formula, space group, system, method, result
tetragonal Zr4PtIn3, P4/mmm, -, HSE, bulk modulus B 112 GPa
In4NAs3, P3m1, on the lattice of In4NP3, WC, calculated band gap 0.00 eV